DFT results

Calculations on those unreacted O-H bonds that were held in place (6 per cell) around the step O-Hf(C5H5)(NMe2)(OH)* + H2O → O-Hf(C5H5)(OH)2* + HNMe2 (earlier: HfCp(NMe2)3 binds at O-H and loses NMe2 as HNMe2, then H2O replaces the grafted group's NMe2 with OH, releasing HNMe2) on α-cristobalite SiO2(101) with 4.9 single silanols per nm² (1.6 nm² cell) with finite-field PBEsol (remark: not checked against measurements; the product may have lower forms; each bond is taken as a local mode) yield a summed infrared intensity of their stretches (after the step, field normal to the surface) of 226 km/mol.